Computed values

Crystal, Symmetry, Case, Method, Remark, Result
monoclinic P21/c HfO2 with 3.12% cation-site Ca doping and 1.56% of O sites vacant for charge compensation, -, "in-plane cell vectors of the polar phase's (111) plane scaled by 0% biaxial strain, own orientation of lowest energy, one special quasi-random Hf31CaO63 cell", r2SCAN+rVV10, not checked against measurements; the monoclinic phase is strongly distorted, "pseudocubic lattice parameter, shortest axis 5.053 Å; intermediate edge length of the pseudocubic cell 5.159 Å; max(apc, bpc, cpc) 5.391 Å"
cobalt, Fm-3m, "C_i diffusion, FM state, at the energy maximum along the 3D migration path, C 6-fold coordinated to Co", RPBE, "rough, from a coarse k-mesh", relaxation volume 7.4 Å3
substitutional defect C_Se in an unsupported 1T-HfSe2 sheet one monolayer thick, -, -, dielectric-dependent range-separated hybrid r2SCAN, depends on the cell's size; such values missed their lab check, transition level ε(0/+) measured from the VBM 0.40 eV; transition level ε(0/+) measured down from the CBM 1.65 eV; (+1/0) charge transition level relative to the vacuum level -6.09 eV; transition level ε(2−/0) measured from the VBM 0.81 eV; transition level ε(2−/0) measured down from the CBM 1.25 eV; (0/-2) charge transition level relative to the vacuum level -5.69 eV
non-crystalline Ga-Zn oxide of metal composition Ga:Zn = 1:5, -, "Zn atom (bonded to 4 O at 1.92 to 2.00 Å), defect-free quenched configuration #2", r2SCAN with semicore states, such values missed their lab check; a learned potential made the glass, ⁶⁷Zn quadrupole coupling C_Q (eQV_zz/h) 8.1 MHz
gaseous BrCl, -, name: bromine monochloride, binary-encounter-Bethe (BEB) theory on Hartree-Fock orbitals with an ωB97M-V threshold, not checked against measurements, Maxwellian electron-impact ionization rate coefficient at Te = 2 eV 1.7e-16 m³/s; Maxwellian electron-impact ionization rate coefficient at Te = 3 eV 1.5e-15 m³/s; Maxwellian electron-impact ionization rate coefficient at Te = 5 eV 1e-14 m³/s; Maxwellian electron-impact ionization rate coefficient at Te = 10 eV 5.3e-14 m³/s
formation of the AlCl(NH3)⁺/Cl⁻ ion pair in electron collisions with free AlCl2(NH3) molecules, -, -, ωB97M-V//ωB97X-D3(BJ), not checked against measurements, thermochemical threshold Eth(0 K) 7.30 eV
Si substituting for Te in free-standing monolayer 2H-MoTe2, -, -, HSE06 hybrid DFT, such values missed their lab check, transition level ε(−/0) measured from the VBM 1.35 eV; transition level ε(−/0) measured down from the CBM 0.22 eV; (0/-1) charge transition level relative to the vacuum level -3.87 eV
InGaZnO4 (amorphous), -, "Ga atom (bonded to 4 O; 2.50 Å from the defect) at interstitial H (charge -1; as H on metal; nearest metals Ga at 1.5 Å, Zn at 2.3 Å, Ga at 2.5 Å, Ga at 2.9 Å and Zn at 3.0 Å)", r2SCAN meta-GGA, "not checked against measurements; a learned potential made the glass; the structure isn't a minimum in HSE06; usually not the lowest form at this charge; without the cell's charged background, about 0.2 eV higher per unit of positive charge; with the core hole its sign may differ", initial-state Ga 1s core-level shift (CLS) from the mean Ga binding energy in the defect-free film 0.05 eV; initial-state ΔBE(Ga 1s) vs. the same atom without the defect 0.08 eV
the gas-phase dissociation MoHF4⁻ → MoHF3 + F⁻, -, -, ωB97M-V//ωB97X-D3(BJ), not checked against measurements, dissociation energy at 0 K 3.67 eV
one Cd atom on a free-standing pristine ZrS2 monolayer with the octahedral 1T structure, -, at the site where it adsorbs, r2SCAN+rVV10, this method missed its lab check, "atom–sheet distance, measured from the sheet's mid-plane 3.64 Å"
alpha-quartz silica, -, "C interstitial, charge 0, atom: C with 1 O at 1.24 Å and 2 Si at 1.87 Å, part of the defect", HSE06 ΔSCF on r2SCAN geometries, such values missed their lab check, ΔEB(C 1s) relative to C_Si (q = 0) -6.02 eV
layer of CH3O adsorbed on the nickel/silicon-terminated (010) face of NiSi (indexed with b < a < c), -, in-plane cell area 1.16 nm², RPBE//rev-vdW-DF2, not checked against measurements; the surface itself rearranges, "mean energy of formation per adspecies at a surface density of 8.7 nm⁻², relative to CH4(g), H2O(g) and H2(g) 1.03 eV; mean energy of formation per adspecies at a surface density of 9.5 nm⁻², relative to CH4(g), H2O(g) and H2(g) 1.20 eV"
fourth transition state in the aqueous cleavage of the Si-N bond of Si(NH2)3-NHSiH3 (a cluster model of silicon nitride) by HF2⁻, -, "3 further explicit waters, etchant at 1 mol/L, associative path; at this point: Si-N breaks", ωB97M-V/SMD//B3LYP-D4, -, WBI of the Si–N bond to the leaving group 0.10; IAO charge on the central Si atom 1.84 e; intrinsic atomic orbital (IAO) charge of the departing nitrogen -1.02 e
reaction CHCHO* + O* → CHCO* + OH* on the Rh(211) surface, -, -, rev-vdW-DF2, -, "C-H separation at the saddle point for the dissociating bond 1.46 Å; r(H···O) of the newly forming bond in the transition structure 1.16 Å; rigid-slab imaginary frequency at the first-order saddle point, given as a positive number 1201 1/cm; net charge on the adsorbate at the saddle point (Bader partitioning) -0.98 e; ZPE correction to Ea,fwd -0.17 eV"
CH2NCH2(ads) → CH2NCH(ads) + H(ads) on Si-terminated tetragonal WSi2(112), -, -, harmonic transition-state theory on optB88-vdW//rev-vdW-DF2, the same calculation in rev-vdW-DF2 missed its lab check on barriers, "log10(kf/s⁻¹) at 200 °C 1.7; log10(kf/s⁻¹) at 300 °C 3.7; log10(kf/s⁻¹) at 400 °C 5.1; common logarithm of the rate constant of the back reaction in s⁻¹ per site, at 300 °C and unit coverages 5.1"
diamond C(111):H surface (one H per top-layer C), -, "gain peak (mostly the antisymmetric C-H stretch of CH3 bonded to Si) in the infrared difference spectrum (after less before, reacting groups only, field normal to the surface, 20 cm-1 line width) of the step C-H* + SiMe3(NMe2) → C-SiMe3* + HNMe2, in-plane cell area of 0.9 nm²", r2SCAN+rVV10, not checked against measurements; the product may have lower forms, infrared intensity per cell of a single line as high as the gain peak 31 km/mol
"Si(100)-(2×1):H, one H per surface dimer atom", -, "reaction Si-H* + B2H6 → Si-B2H5* + H2 (ligand exchange on a hydrogen-ended surface), A = 1.18 nm² per surface cell", r2SCAN+rVV10, not checked against measurements; other bonds change too, "Ea from the adsorbed state 1.35 eV; ΔE‡ measured from the infinitely separated reactants 1.16 eV; energy barrier of the reverse surface reaction, from adsorbed products 1.19 eV; effective energy barrier including the desorption step (largest climb from any state to any later state) 1.35 eV"
monoclinic zirconium dioxide, -, "H interstitial, in the energetically most favorable arrangement on its migration route", DFT (PBEsol), not checked against measurements, relaxation volume in charge state -1 with the Fermi level at the valence band maximum 6.2 Å3; relaxation volume in charge state -1 with the Fermi level at the conduction band minimum 5.2 Å3
elementary step *HI → *H + *I on the N/Ti-terminated (100) surface of TiN, -, -, harmonic transition-state theory on RPBE//rev-vdW-DF2, the saddle is mainly another motion than the bond's breaking, "common logarithm of the rate constant of the back reaction in s⁻¹ per site, at 300 °C and unit coverages 2.2; log10 of the reactive sticking coefficient at 300 °C -2.5"
W5Si3, I4/mcm, "W vacancy, site of multiplicity 4 and symmetry -42m", r2SCAN meta-GGA, -, point-defect relaxation volume from a 128-site supercell calculation -7.7 Å3
MgO(111) hydroxylated to 13.1 bridging OH per nm², -, "reaction OH* + EtSH → SEt* + H2O (surface group's replacement), A = 0.91 nm² per surface cell", r2SCAN+rVV10, the product isn't quite the equation's, "d(Mg-S) of the new bond, product 2.87 Å"
adsorbed CH3CHC on Si-terminated tetragonal MoSi2(112), -, -, r2SCAN+rVV10//rev-vdW-DF2, the same calculation in rev-vdW-DF2 missed its lab check; the surface itself rearranges, ΔEf [CH4(g)/H2(g) reference] 2.85 eV
the third transition state in the aqueous oxidation of the Ge-H bond of GeF3-H by H2O2, -, "3 further explicit waters, etchant at 1 mol/L, multistep oxidation; at this point: H-O forms, Ge-H breaks and O-O breaks", B3LYP-D4/C-PCM, -, Ge–H distance to the leaving group 1.625 Å; abs(ν_imag) 804 1/cm
O3 adsorbed on Ni(111), -, -, RPBE//rev-vdW-DF2, "the same calculation in rev-vdW-DF2 missed its lab check; a stray imaginary mode, so a lower structure may lie near; some starts fell apart, so it may be short-lived", adsorption energy E_ads (negative = bound) -1.99 eV; ΔEf [H2O(g)/H2(g) reference] 6.57 eV
"hydroxylated monoclinic HfO2(-111) surface (2.3 terminal OH/nm², 2.3 bridging OH/nm²)", -, "surface Hf atom (bonded to 6 O, and to Cl of the adsorbate; 1.9 Å below the adsorbate-free surface's top heavy atom; one of 2 alike) beside intact adsorbed BCl3, surface coverage 0.76 nm⁻²", PBEsol ΔSCF on r2SCAN+rVV10 geometries, "its lab check passed, but had no case like this; a bond of the surface opens; less sure for a transition metal in a compound", EB(Hf 4f7/2) − EB(substrate Hf 4f7/2) 0.07 eV
alpha-aluminum oxide, R-3c, "substitutional P on the Al site, charge +1, spin 1/2, about C3 symmetry, nucleus: Al with 6 O at 1.83 to 1.97 Å, 3.67 Å from the atom with the most spin, mean of 3 alike", DD-PBE0 on HSE06 geometries, this charge is never the stable one, e²qQ/h of ²⁷Al -2.80 MHz; spin-up minus spin-down electron count in the atom's Voronoi cell 0.003 electrons
La/Nb co-doped tetragonal HfO2 (P42/nmc) with 6.25% La and 6.25% Nb on the cation sites, -, "in-plane cell vectors of the polar phase's (001) plane scaled by 0% biaxial strain, own orientation of lowest energy, one special quasi-random Hf28La2Nb2O64 cell", DFT-LDA, not checked against measurements, computed electronic band gap (counting any defect levels) 3.20 eV
clean CoSi2(111) with the surface stacking sequence Si/Co/Si, -, "Si atom (in SiH3; bonded to 3 H, and to Co and Si of the surface) of reacted Si2H6 (split into SiH3 (on Co) and SiH3 (on Co and Si)), surface coverage 0.91 nm⁻²", PBEsol ΔSCF on r2SCAN+rVV10 geometries, "its lab check passed, but had no case like this; other products may be lower", "Si 2p3/2 binding energy (referenced to the Fermi level, calibrated to one measured line) 99.95 eV; EB(Si 2p3/2) − EB(substrate Si 2p3/2) 0.38 eV"
bixbyite scandia, -, "substitutional Sb on the Sc site, lattice site of multiplicity 8 and Wyckoff letter a, bonded to 6 O, bond lengths averaging 2.12 Å", DD-RSH-CAM, a further charge may be stable, most positive stable charge 2 e; lowest stable charge state q 0.00 e
Σ19 [-111](532) symmetric tilt boundary in face-centred cubic Ir, -, -, RPBE, not checked against measurements, W_sep (work of separation) 3.72 J/m²
the reaction CH2N* → CH2* + N* on Si-terminated ZrSi2(021) (axes c < a < b), -, -, harmonic transition-state theory on rev-vdW-DF2, this method missed its lab check on barriers, "log10(kf/s⁻¹) at 200 °C 4.8; log10(kf/s⁻¹) at 300 °C 6.3; log10(kf/s⁻¹) at 400 °C 7.3; common logarithm of the rate constant of the back reaction in s⁻¹ per site, at 300 °C and unit coverages 1.0"
"short-circuited Pt/BaTiO3/Pt heterostructure (tetragonal P4mm film, all layers (001)-oriented)", -, "17 cation planes thick, ending in BaO, at -3% biaxial strain, fcc Pt strained to fit the film, single domain", spin-polarized r2SCAN+rVV10 on geometries relaxed without spin, the same calculation in r2SCAN+rVV10 missed its lab check; an interface reacted; includes any change in the interface's bonding, n-type Schottky barrier for P away from the electrode relative to P toward it -0.31 eV